DFT results

Formula & Space group & Case & Functional & Result \\
\hline
(010)-oriented Au$_{2}$GaTe$_{3}$ surface & Cc & 13.1 Å thick & r2SCAN & E$_{vac}$ − E$_{F}$ 5.08 eV \\
Mn4Co3Ni & I4/mmm & (100) surface, 4.0 Å film & r2SCAN+rVV10 & calculated E$_{gap}$ 0.00 eV \\
Zn2SnSe2S2 & P2 & - & PET-MAD-S 1.6 (machine-learned potential) & G$_{VRH}$ 25.89 GPa; VRH Young's modulus 65.33 GPa; largest normal-mode wavenumber at the simulation cell's Brillouin-zone center 320.0 1/cm; excess enthalpy over a mechanical mixture of P$\bar{4}$2m Zn$_{2}$SnSe$_{4}$ and P$\bar{4}$2m Zn$_{2}$SnS$_{4}$ 4.086 meV per atom; polycrystalline Poisson's ratio ν (Hill average) 0.262; isotropic aggregate V$_{P}$ 4.147 km s⁻¹ \\
Ti$_{2}$Pd$_{3}$Te$_{8}$Se$_{2}$ & P3m1 & neutral Te-on-Pd antisite defect (TePd) (site 3 of 3), 45 atoms/cell & HSE06+D3(BJ) & DOS near E$_{F}$ (about ±0.4 eV) 0.366 states/eV per atom \\